Calculated properties

Nb9Mo7 in Pm-3m, No. 221 | r2SCAN | interband contribution to ε2 at 3 eV 20 | interband contribution to ε2 at 5 eV 21
FeGaAl in I4mm, No. 107 | r2SCAN | interband contribution to ε2 at 3 eV 25 | interband contribution to ε2 at 5 eV 16
RbCu4P2 in R-3m, No. 166 | r2SCAN | interband contribution to ε2 at 3 eV 10 | interband contribution to ε2 at 5 eV 6.1
CaMg6Ag4 in P-6m2, No. 187 | r2SCAN | interband contribution to ε2 at 0.5 eV 162 | interband contribution to ε2 at 0.75 eV 73 | interband contribution to ε2 at 1 eV 32 | interband contribution to ε2 at 1.25 eV 18 | interband contribution to ε2 at 1.5 eV 12 | interband contribution to ε2 at 2 eV 6.1
Pd3PtCu2 in Cmmm, No. 65 | r2SCAN | interband contribution to ε2 at 3 eV 10 | interband contribution to ε2 at 5 eV 4.9
BaMnCuAs2 in I-4m2, No. 119 | r2SCAN | interband contribution to ε2 at 0.5 eV 18 | interband contribution to ε2 at 0.75 eV 14 | interband contribution to ε2 at 1 eV 7.8 | interband contribution to ε2 at 1.25 eV 4.5 | interband contribution to ε2 at 1.5 eV 4.1 | interband contribution to ε2 at 2 eV 6.2
Sc2Ni3Ge in P6_3/mmc, No. 194 | r2SCAN | interband contribution to ε2 at 3 eV 13 | interband contribution to ε2 at 5 eV 6.4
Ba2Zr2O5 in P4/mmm, No. 123 | r2SCAN | interband contribution to ε2 at 3 eV 1.9 | interband contribution to ε2 at 5 eV 2.7
CaScIn in P63/mmc | r2SCAN | interband contribution to ε2 at 3 eV 11 | interband contribution to ε2 at 5 eV 7.6
CaNiGe in I41md | r2SCAN | interband contribution to ε2 at 3 eV 6.9 | interband contribution to ε2 at 5 eV 5.1
Sc2Ni3Rh3 in Pmmm, No. 47 | r2SCAN | interband contribution to ε2 at 0.5 eV 46 | interband contribution to ε2 at 0.75 eV 48 | interband contribution to ε2 at 1 eV 49 | interband contribution to ε2 at 1.25 eV 41 | interband contribution to ε2 at 1.5 eV 24 | interband contribution to ε2 at 2 eV 22
Zr4AgIn3 in I4/mmm | r2SCAN | interband contribution to ε2 at 3 eV 14 | interband contribution to ε2 at 5 eV 11